Compound & System & Theory & Q_Bader(Ga), mean [e] & Q_Bader(Mg), mean [e] & Q_Bader(Sn), mean [e] & Q_Bader(N), mean [e] \\
\hline
Mg/Sn co-substituted GaN in the layered hexagonal phase, kept flat, with cation-site fractions of 25% and 25%, respectively & 0 GPa, Ga24Mg12Sn12N48 quasirandom supercell, single configuration & r2SCAN+rVV10 & 1.68 & 1.71 & 2.11 & -1.79 \\